DFT results

Compound & Symmetry & Method & Result \\
\hline
C$_{13}$H$_{9}$AuCl$_{3}$N & #2 & r2SCAN+rVV10 shifted to the HSE06 gap & refractive index at 589 nm (at 39° from a) 1.95; refractive index at 589 nm (at 26° from c) 2.23; refractive index at 589 nm (at 51° from a) 2.43 \\
RbLaTeCl2 & Cmcm & r2SCAN+rVV10 shifted to the HSE06 gap & refractive index at 589 nm (along a) 2.36; refractive index at 589 nm (along b) 1.95; refractive index at 589 nm (along c) 2.34 \\
C14H10BrNS & P-1, triclinic & r2SCAN+rVV10 shifted to the HSE06 gap & refractive index at 589 nm (at 20° from b) 1.81; refractive index at 589 nm (at 30° from c) 1.99; refractive index at 589 nm (at 27° from a) 2.04 \\
Y3Ga5SiO14 & P3 & r2SCAN shifted to the HSE06 gap & refractive index at 589 nm (across c) 1.86; refractive index at 589 nm (along c) 1.88 \\
Ca2GaNbO6 & C2/m & r2SCAN shifted to the HSE06 gap & refractive index at 589 nm (along b) 2.09; refractive index at 589 nm (along a) 2.11; refractive index at 589 nm (perpendicular to the ab plane) 2.11 \\
CsNa2AuO2 & Pnnm & r2SCAN shifted to the HSE06 gap & refractive index at 589 nm (along a) 1.98; refractive index at 589 nm (along b) 2.03; refractive index at 589 nm (along c) 1.91 \\
LiSrAuS2 & P2/c & r2SCAN shifted to the HSE06 gap & refractive index at 589 nm (nearly perpendicular to the ab plane) 2.28; refractive index at 589 nm (along b) 2.50; refractive index at 589 nm (at 5° from a) 2.51 \\
MnPtS$_{4}$ & #12 & r2SCAN+rVV10 shifted to the HSE06 gap & refractive index at 589 nm (along b) 4.45; refractive index at 589 nm (at 51° from a) 3.54; refractive index at 589 nm (at 23° from c) 4.55 \\